formula, space group, case, theory, remark, result
antipolar orthorhombic (Pbca) HfO2 with Mg on 6.25% of the cation sites and Mo on 6.25% of the cation sites, -, "stress-free, one quasi-random Hf28Mg2Mo2O64 cell", r²SCAN+rVV10, not checked against measurements, smallest pseudocubic lattice constant 4.971 Å; middle pseudocubic lattice parameter 5.037 Å; longest pseudocubic lattice parameter 5.199 Å
cleavage of the Si–O bond by aqueous OH⁻ in the Si(OH)₃-OSi(OSiH₃)₃ cluster model of SiO₂, -, "3 additional explicit water molecules, 1 M etchant, associative mechanism", LC-ωPBE-D3(BJ)/SMD//B3LYP-D4, this method missed its lab check; the change with temperature is unreliable, log10 of the pseudo-first-order Eyring rate constant per bond in s⁻¹ at 80 °C and 1 mol/L etchant 4.5
ordered Hf₀.₅Zr₀.₅O₂, Pc, "complex formed by Al replacing Hf and Y replacing Hf, polar orthorhombic phase, Hf and Zr in alternate (001) planes, charge -1, spin 1/2, about C1 symmetry, nucleus: Zr with 7 O at 2.06 to 2.33 Å, 3.62 Å from the atom with the most spin", HSE06 hybrid DFT, this charge is never the stable one, e²qQ/h (⁹¹Zr) -28.7 MHz; η 0.71; net spin within the atom's Voronoi cell -0.001 electrons; net s-electron spin within the atom's projector augmented-wave sphere -0.001 electrons; Nd↑ − Nd↓ in the atom's PAW sphere -0.001 electrons
Si(100)-(2×1) with the dangling bond of every dimer atom saturated by one F, -, "N atom (in C2H6N; bonded to 2 C, and to Si of the surface) of reacted ZrCp(NMe2)3 (split into C9H17FN2Zr (with F from the slab, on F) and C2H6N (on Si)), adsorbate coverage of 0.85 per nm²", r²SCAN ΔSCF on r²SCAN+rVV10 geometries, not checked against measurements; other products may be lower, "ΔEB(N 1s) referenced to the mean of 3 N atoms bonded to 2 C and Zr in gas-phase CpZr(NMe2)3 1.21 eV; initial-state part of the N 1s shift (relative to N bonded to 2 C and Zr in gaseous ZrCp(NMe2)3, a mean over 3 such atoms) 2.45 eV; final-state (screening) part of the N 1s shift (relative to N bonded to 2 C and Zr in gaseous ZrCp(NMe2)3, a mean over 3 such atoms) -1.24 eV"
bare InP(110), -, "C atom (in C2H6N; bonded to 3 H and N; one of 2 alike) of the adsorbed product of the step Ti(NMe2)4 → Ti(NMe2)3* + NMe2*, coverage 0.68 per nm²", HSE06 ΔSCF on r²SCAN+rVV10 geometries, "its lab check passed, but had no case like this; the product may have lower forms", "EB(C 1s) (adsorbate-free surface E_vac = 0, calibrated to one experimental line) 289.66 eV"
"Ge(100)-(2×1) with 0.5 ML SH and 0.5 ML H (one of each on every dimer, SH all on one side of the row)", -, "band of the bend of SH bonded to Ge (2 modes per cell) at the reacting site after the step S-H* + Hf(NMe2)4 → S-Hf(NMe2)3* + HNMe2, 1.3 nm² supercell", DFT (PBEsol), "not checked against measurements; the product may have lower forms; rough, from few k-points", sum of the two in-plane components of the infrared intensity per cell 310 km/mol
corundum-type gallium oxide, -, "Fe replacing Ga, q = +2, 3 unpaired spins", r2SCAN meta-GGA, -, d(Fe–O) for the 3 closest O atoms 1.81 Å; longitudinal force constant ΦL(Fe–O) for the 3 O atoms nearest to Fe 10.1 eV/Å²; interatomic distance r between Fe and its 4th–6th closest O atoms 1.95 Å; radial spring constant between iron and the 4th to 6th closest oxygen atoms 4.1 eV/Å²
V_O defect in the interface region of GeO₂ on Ge(001), -, "5.1 Å into the amorphous GeO2 from interface 2, total charge 0, reaction: Ge-Ge + a free H atom → Ge• + H-Ge, or a bridge of H", HSE06 hybrid DFT, one path at one site in one model; the start is hardly a minimum; not checked against measurements, "relative energy of the initial state, neutral site plus free H atom as reference 0.03 eV"
4H-silicon carbide, -, "complex formed by Cl replacing C and vanadium replacing Si, on the quasi-cubic site of C and the quasi-cubic site of Si, net spin 2 μB at charge +2 and 3 μB at charge +1", HISS, the spin is unsure; such values missed their lab check, "Eem for electron capture at q = +2 (vertical, if radiative) 0.66 eV; optical ionization energy (vertical) for electron detrapping from charge +1 1.85 eV; Eem^vert (h⁺ capture, initial q = +1) 1.83 eV; vertical photoionization energy for hole emission from charge state +2 3.02 eV"
ZrSi2, Cmcm, "Ga on Zr's site, rich limits set by the pure elements or spontaneous vacancies, ignoring other compounds", PBEsol on r²SCAN geometries, not checked against measurements, "Ga impurity formation energy in the Zr-rich limit, referenced to bulk Ga 4.36 eV; Ga impurity formation energy in the Si-rich limit, referenced to bulk Ga 2.08 eV"
bixbyite indium oxide, -, "complex formed by Ti replacing In and an O interstitial, charge +1, on the In site with 6 O at 2.13 to 2.23 Å, atom: Ti with 7 O at 1.97 to 2.15 Å, part of the defect", r²SCAN ΔSCF, "such values missed their lab check, which had only other elements", ΔEB(Ti 2p) relative to Ti_In (q = +1) -0.07 eV; initial-state contribution to the Ti 2p core-level shift relative to substitutional Ti on the In site in charge state +1 -0.04 eV; final-state component of the Ti 2p CLS (vs. Ti_In with q = +1) -0.03 eV
reaction Mo((CH3)3CN)2(N(CH3)2)2* → Mo((CH3)3CN)(N(CH3)2)2* + (CH3)3CN* on Si-terminated tetragonal MoSi2(112) precovered with 4.8 CH3 per nm², -, 1.65 nm² surface supercell, RPBE//rev-vdW-DF2, "the surface itself rearranges; the layer rearranges into a higher form than its reference, and a lower one may exist; getting through the layer probably has a higher barrier; no saddle, and the path may rise further", "barrier along the proposed path, relative to the gas-phase reactant 8.45 eV"
"non-crystalline SiO₂ with OH, rearranged, then with added HF at an areal density of 5.5 nm⁻²", -, "recoil ejection of SiF3 from the surface, T = 0 K, supercell area 1.45 nm², one trajectory following a 23.74 eV outward normal recoil of the whole SiF₃ species, with its Si atom 1.77 Å deeper than the topmost atom and 2 Si–O bonds to the surface", r²SCAN molecular dynamics, a learned potential made the glass, SiF₃ center-of-mass kinetic energy along the surface normal at 69.27 fs 4.72 eV; SiF₃ center-of-mass kinetic energy along the surface normal at 84.94 fs 4.28 eV; SiF₃ center-of-mass kinetic energy along the surface normal at 101.28 fs 4.32 eV; SiF₃ center-of-mass kinetic energy along the surface normal at 117.78 fs 4.47 eV
rutile SnO2, P42/mnm, "Ag migration by the interstitial mechanism, path: the lowest for long-range travel along one line, charge +2", DFT (PBEsol), the supercell may bias an open shell's anisotropy; not checked against measurements, "∂Em/∂ε_biax in the (001) plane, tensile strain positive 0 meV/%; strain sensitivity of the diffusion (migration) barrier, ∂Em/∂ε, uniaxial stress along [100], tension positive 0 meV/%"
amorphous indium gallium zinc oxide with an atomic ratio of In:Ga:Zn = 1:3:6, -, "Zn atom (neighbours O at 1.91, 1.93, 2.07 and 2.11 Å; nearest metal Zn at 2.88 Å; 6.22 Å from the defect) at an O vacancy holding one H (charge 0; as H on metal; the missing O was bonded to 1 In, 1 Ga and 2 Zn; nearest metals Ga at 1.9 Å, Zn at 2.0 Å, Zn at 2.3 Å, In at 2.8 Å and Ga at 3.6 Å)", r2SCAN meta-GGA, a learned potential made the glass; it may ionize in a larger cell; this form is never the stable one in HSE06, s-channel spin population in the atom's projector augmented-wave sphere 0.007 electrons; p contribution to the atom's net spin in its projector augmented-wave (PAW) sphere 0.007 electrons; d component of the site-projected spin magnetisation (PAW sphere) 0.003 electrons
the reaction SiH2Cl2* → SiHCl2* + H* on Si-terminated CoSi2(111) precovered with 1.3 iPr-amd per nm², -, "1.49 nm² cell, iPr-amd: N,N'-diisopropylacetamidinate", optB88-vdW//rev-vdW-DF2, not checked against measurements, ΔE of reaction with adsorbates at infinite separation -0.91 eV